DFT results

* La4PSb2As in #65: HSE06 (remark: doubtful: it includes the strain energy of another functional's geometry) mixing energy relative to La4PAs3 and La4PSb3 in the Cmmm structure 45.74 meV per atom